When NaPdH [P4/mmm] is calculated with PET-OMAD, harmonic (on a structure that the potential relaxed and DFT didn't), the MLIP-predicted lowest ω_opt(Γ) (< 0 if imaginary) is 169 cm^-1, the highest Γ-point phonon frequency without LO-TO splitting (machine-learning potential) is 1691 cm^-1, the lowest phonon frequency at cell-doubling wavevectors from a machine-learning potential (negative if imaginary) is 34 cm^-1, the largest imaginary phonon frequency from a machine-learning potential (given as negative, 0 if none) is 0 cm^-1, the phonon ω_max (MLIP) is 1927 cm^-1 and the average phonon frequency from a machine-learning interatomic potential is 405 cm^-1.